DFT results

Within DFT (r2SCAN), VZnAl2 [P4/mmm, no. 123] is found to have an interband ε2 (0.5 eV) of 45, an interband ε2 (0.75 eV) of 25, an interband ε2 (1 eV) of 25, an interband ε2 (1.25 eV) of 31, an interband ε2 (1.5 eV) of 23 and an interband ε2 (2 eV) of 20. RbMgAlSb2 [C2/m, no. 12] was studied in r2SCAN+rVV10, where its energy above hull equals 32 meV/atom, its cohesive energy equals 2.90 eV/atom, its density equals 3.92 g/cm³ and its formation energy with spin-orbit coupling equals -0.504 eV/atom.